First-principles data

Calculations on CsCl-type LiF (at 6 GPa) with LAK yield an enthalpy relative to the rock-salt phase of 313.5 meV per atom.
Calculations on SmO (P6_3/mmc, No. 194) (at 12 GPa) with PET-OMat-S (machine-learned potential) yield an enthalpy relative to the rock-salt phase of 245.7 meV per atom.
With r2SCAN+D3(BJ), we obtain for BaSe (P63/mmc) (at 0.5 GPa, started as P63/mmc) an enthalpy relative to the rock-salt phase of 71.53 meV per atom.
With DFT (PBE), we obtain for VN (P6_3/mmc, No. 194) (at 9 GPa) (remark: doubtful: it includes the strain energy of another functional's geometry) an enthalpy relative to the rock-salt phase of -85.41 meV per atom.